Simulation summary

* Au4Cu2Li3 in C2/m: vdW-DF3-opt1 density of states N(E) averaged over approximately EF ± 0.4 eV 0.253 states/eV per atom
* Sc₃Ir₂Ga₃ in No. 157: OFR2 density of states N(E) averaged over approximately EF ± 0.4 eV 0.603 states/eV per atom